Calculated properties

formula  space group  system  method  remark  result
monoclinic Pb$_5$Si$_3$C$_2$  Cm, no. 8  -  PET-OMat-S (machine-learned potential)  -  formation energy per atom 0.5 eV per atom
orthorhombic MnFe$_2$Pt$_2$Co$_7$  Pmm2, no. 25  -  PET-OMat-S (machine-learned potential)  -  lowest zone-center optical phonon frequency (negative if imaginary) 81.05 cm-1
rhombohedral Ag$_3$Zn  R-3m, no. 166  -  DFT-LDA  -  calculated band-gap energy 0.0 eV
trigonal Ti$_3$Mo$_3$C$_4$Si$_2$  P3m1, no. 156  -  DFT-LDA  doubtful: it includes the strain energy of another functional's geometry  formation energy per atom -0.5 eV per atom
Zn4S3Se  P3m1  at 3 GPa  DFT (PBEsol)  -  change in cell volume -3.629 %
cubic AgCu$_2$Ti  F-43m, no. 216  -  LDA (VWN)  -  mean density of states in a window of roughly ±0.2 eV centred on E$_F$ 0.875 states/eV per atom; Fermi-surface average of v$_F$ 3.056 10⁵ m/s
Pb3Sn3S5Se  Cm  -  DFT (PBEsol)  -  mean atomic volume 25 A^3/atom
hexagonal Na$_2$ZnMnO$_4$  P-6m2, no. 187  -  SevenNet-l3i5 (machine-learned potential)  -  K$_0$ 60 GPa